Compound	Space group	Functional	Result
Th2CuAu3	P6/mmm	r2SCAN	net magnetization 0.00 μB per atom
Ru$_6$WSi	No. 187	r2SCAN, from the Fermi surface	direction-averaged plasma frequency 3.32 eV
TaKN$_2$	No. 129	r2SCAN+rVV10	crystallographic density D$_x$ 6.15 g/cm3; formation energy with respect to competing phases 91 meV atom⁻¹; E$_{coh}$ 5.76 eV atom⁻¹
HgAg$_2$GeSe$_2$S$_2$	No. 7	r2SCAN	theoretical electronic band gap 0.64 eV